Computed values

1. calcium vanadium oxide (Ca₃V₂O₈) in #2, no spin: DFT-r2SCAN formation energy -3.09 eV per atom [lab value: Ca3V2O8 (R3c): formation enthalpy -3782.5 kJ/mol (298 K)]
2. Ta5GeB2 in I4/mcm: DFT-r2SCAN formation energy -0.66 eV per atom
3. ordered ZnTe₀.₂Se₀.₈ in #160: r2SCAN+rVV10 formation energy -0.75 eV per atom
4. lanthanum copper silicide (La₃Cu₄Si₄) in #71: DFT-r2SCAN formation energy -0.65 eV per atom